First-principles data

| compound | space group | case | functional | remark | result |
|---|---|---|---|---|---|
| Rb2ScSbTe4 | P2/m | - | GGA-PBEsol | doubtful | mh* (harmonic average over directions) 0.502 m0 |
| Ga2PAs | P21/m | - | WC | - | ΔHf -0.21 eV per atom |
| HfZn2O4 | Imma | neutral point defect Va_Zn (4-fold site), calculated in a cell of 28 atoms | DD-r2SCANH | doubtful: the moment doesn't fit the electron count, so bands are partly filled on this k-mesh | calculated largest spacing between adjacent energy levels near the Fermi level 2.503 eV; calculated energy separation between the highest filled and lowest empty states 0.000 eV; total spin magnetic moment of the cell 1.5 μ_B; largest on-site spin moment 0.527 μ_B |
| AlGaIrCa | R3m | neutral point defect Va_Ga, calculated in a cell of 52 atoms | r2SCAN meta-GGA | - | mean density of states in a window of roughly ±0.4 eV centred on EF 0.399 states/eV per atom |